{"formula": "aqueous cleavage of the Hf-O bond of Hf(OH)3-OY(OH)2(H2O) (a cluster model of doped or mixed HfO2) by HF", "case": "pathway with the entering group first bound to the metal, at 1 M etchant with 3 more explicit waters", "xc": "LC-ωPBE-D3(BJ)/SMD//B3LYP-D4", "remark": "this method missed its lab check; includes the metal's uptake of water; the metal may hold too few waters; forms with a further bridge, which can be much lower, were left out", "relative Gibbs energy of the pre-reactive complex (25 °C, separated reactants as zero) [kJ/mol]": -107.9, "free energy of the Hf–F bond-forming transition state TS1 relative to the isolated reactants at 25 °C [kJ/mol]": -85.2, "relative Gibbs energy ΔG of the intermediate (bond uncleaved, incoming non-water group bound to the metal, 25 °C, separated reactants as zero) [kJ/mol]": -153.7, "G_rel(TS2) at 25 °C (Hf–O bond rupture, isolated reactants = 0) [kJ/mol]": -90.8, "Gibbs free energy of the product complex relative to the separated reactants at 25 °C [kJ/mol]": -117.5}
{"formula": "CH3C(C)C(CH2)CH2* + O* → CH3C(C)C(CH)CH2* + OH* on Ru(10-15)", "xc": "optB88-vdW//rev-vdW-DF2", "remark": "the same calculation in rev-vdW-DF2 missed its lab check; a much lower path may exist", "ΔE‡ from the separately adsorbed reactants [eV]": 2.04}
{"formula": "monoclinic hafnium dioxide", "case": "(N_{O} + Si_{Hf}) complex, charge +3, at a 3-fold site of O, C1 symmetry, atom: the defect's N, with 2 O, 1 Si and 1 Hf as neighbours", "xc": "r2SCAN", "largest principal self-force constant with all other atoms frozen [eV/Å²]": 36.3, "intermediate principal value of the onsite force-constant tensor Φii (all other atoms clamped) [eV/Å²]": 20.5, "minimum principal value of the onsite force-constant tensor Φii (all other atoms clamped) [eV/Å²]": 17.1}
{"formula": "bare Co(0001)", "case": "reaction [C2H3O2]* + MoCl5 → Cl* + [C2H3O2]MoCl4* at a full inhibitor layer of acetic acid (bound by AcOH → C2H3O2* + ½ H2; 6.8 per nm²), 1.47 nm² cell, gas at 10 Pa", "xc": "transition-state theory on optB88-vdW//r2SCAN+rVV10", "remark": "not checked against measurements; a chelated product may be lower; a product has no bond to the surface, and might desorb; an unconfirmed saddle; each molecule is taken to wait as the bound ion; with estimated vibrations", "log10(k_−1/s⁻¹) for the reverse step at 400 °C": -3.3}
{"formula": "one additional H atom incorporated in an amorphous Ti60Ni40 matrix", "case": "strongest binding site in one cell, Ti neighbor distances 1.89/1.90/1.90/1.94 Å", "xc": "r2SCAN", "remark": "a learned potential made the glass", "partial charge on hydrogen from Bader analysis [e]": -0.88, "approximate partial molar volume of hydrogen (per atom) [Å³]": 1.5, "change in the cell's magnetic moment on adding H [μB]": -0.46, "largest single-atom displacement in the host matrix (species: Ti) [Å]": 0.06}
{"formula": "clean gold (111) surface", "case": "ordered monolayer of the carboxylic acid C9H18O2 (R-COOH → RCOO* + ½ H2, R = octyl), 4.58 molecules per square nanometre, with 1 in the computational cell", "xc": "rev-vdW-DF2", "remark": "without the herringbone reconstruction", "tail gauche bond count [per cell]": 0, "⟨N_bonds⟩ (molecule–surface) [per molecule]": 2, "average length of the bonds between the molecule's oxygen and surface gold [Å]": 2.24}
{"formula": "F atom adsorbed on bare RuAl(110)", "case": "1.00 adsorbates per nm²", "xc": "r2SCAN+rVV10", "net QTAIM charge of the adsorbate [e]": -0.86, "work function change upon adsorption [eV]": 0.14, "size of the Hirshfeld-partitioned spin moment on the adsorbed species [μ_B]": 0.00}
{"formula": "clean GaAs(001) β2(2×4)", "case": "reaction AsH3(g) → AsH2* + H* (dissociative adsorption; AsH2 goes to the Ga atom and H to the As atom) at a threefold atom at the trench's edge and the dimer atom that it bears (bare Ga and bare As), 2.55 nm² surface cell", "xc": "r2SCAN+rVV10", "remark": "this method missed its lab check on barriers", "ΔE‡ (from the adsorbed state) [eV]": 1.04, "ETS − E(separated reactants) [eV]": 0.37, "reverse reaction barrier [eV]": 1.33}